NbSbO4 [Pna21], Sn on Sb's site, in the growth that favours it most
functional: r²SCAN with HSE06 band edges
remark: further charges may be stable
formation energy with Fermi level in mid gap: 0.75 eV

Zn$_{2}$SnSiP$_{4}$ [I$\bar{4}$], gadolinium substitutional on zinc (Gd$_{\mathrm{Zn}}$), site 2c at 0 0.5 0.25, in the growth that favours it most
functional: r²SCAN with HSE06 band edges
formation energy with Fermi level in mid gap: 2.15 eV

monoclinic ZnWO$_{4}$, niobium substitutional on tungsten (Nb$_{\mathrm{W}}$), in the growth that favours it most
functional: r²SCAN with HSE06 band edges
formation energy with Fermi level in mid gap: 0.61 eV

BaMgAsF [P4/nmm], Al on Mg's site, in the growth that favours it most
functional: r²SCAN with HSE06 band edges
remark: further charges may be stable
formation energy with Fermi level in mid gap: -0.36 eV

CaGeO$_{3}$ perovskite [Pnma], antimony substitutional on germanium (Sb$_{\mathrm{Ge}}$), in the growth that favours it most
functional: r²SCAN with HSE06 band edges
remark: further charges may be stable
formation energy with Fermi level in mid gap: -0.56 eV

Ba$_{6}$Sc$_{2}$Al$_{4}$O$_{15}$ [P2/c], lanthanum substitutional on barium (La$_{\mathrm{Ba}}$), site 4g at 0.5 0.25 0.58, in the growth that favours it most
functional: r²SCAN with HSE06 band edges
formation energy with Fermi level in mid gap: -1.11 eV

Ti$_{3}$GeO$_{8}$ [C222], aluminum substitutional on titanium (Al$_{\mathrm{Ti}}$), site 4k at 0.25 0.25 0.75, in the growth that favours it most
functional: r²SCAN with HSE06 band edges
formation energy with Fermi level in mid gap: 0.83 eV

HfO2 [Pca21], Co on Hf's site, in the growth that favours it most
functional: r²SCAN with HSE06 band edges
formation energy with Fermi level in mid gap: 0.37 eV